Calculated properties

* Ti5Ta4Ir [P4/mmm]: MACE-MPA-0 (machine-learned potential) lowest ω_opt(Γ) (< 0 if imaginary) 37.49 cm⁻¹